Calculated properties

compound, symmetry, method, formation energy [eV/atom], observed
S7F48Se, Im-3m, rev-vdW-DF2, -1.76, -
BaNbS3, P63/mmc, DFT-PBEsol, -1.55, -
cobalt ditelluride (CoTe2), P-3m1, r²SCAN+rVV10, -0.16, "CoTe2 (Pnnm): formation enthalpy = -19.5 kcal/mol (measured at 603-723 K, corrected to 298 K with estimated heat capacity change, emf cell)"
Lu6WO12, R-3, r²SCAN+rVV10, -3.66, -
potassium aluminum telluride KAlTe2, I4/mcm, r²SCAN+rVV10, -0.95, -
Ag7Cd4NiGe4S16, P1, r²SCANh, -0.48, -
Mg-Pd-Au compound MgPd4Au4, I4/mmm, DFT-r2SCAN, -0.30, -
barium cerium manganese oxide Ba2CeMnO5, Cmc21, r²SCAN+U, -2.99, -
sodium ferrate(IV) (Na4FeO4), P-1, r²SCAN+rVV10, -1.68, -
BiVSb14Te24, Cm, r²SCAN+rVV10, -0.16, -
cadmium zinc cobalt oxide Cd24Zn7CoO32, Cm, DFT-r2SCAN, -1.27, -
Ti-Rh compound Ti3Rh2, P4/mmm, DFT-r2SCAN, -0.66, -
MgMnTi(PO4)3, Cc, r²SCAN+U, -2.68, -
Cu-Al-Bi compound Cu24Al7Bi, Imm2, DFT-r2SCAN, -0.12, -
rubidium indium telluride RbInTe2, I4/mcm, DFT-HSE06, -0.84, -
lutetium bismuth telluride LuBiTe3, R3m, r²SCAN+rVV10, -0.89, -